Compound & System & Theory & r(Br-Si) at the TS, bond formed [Å] & r(H-F) at the TS, bond formed [Å] & r(H-Br) at the TS, bond broken [Å] & r(F-Si) at the TS, bond broken [Å] & Lower limit of the imaginary vibrational frequency at the transition state [cm⁻¹] \\
\hline
α-cristobalite SiO$_{2}$(101) with 4.9 × 10¹⁴ F atoms per cm² & ligand transfer F* + HBr → Br* + HF, which hands Br to a top Si atom (originally bonded to 3 O and 1 F), periodic surface cell, 1.63 nm² in area & r2SCAN+rVV10 & 2.53 & 1.11 & 1.72 & 1.86 & 366 \\